Simulation summary

PBEsol on r2SCAN geometries gives the Cr_i defect in Zr [P6_3/mmc, no. 194] a local magnetic moment on Cr of 0 μ_B.
RPBE on r2SCAN geometries predicts that Cr migration by the vacancy mechanism in TaSi2 [P6222] (on Ta's site, paired with a vacancy of Ta) has a m_Cr at the TS of 0.76 μ_B.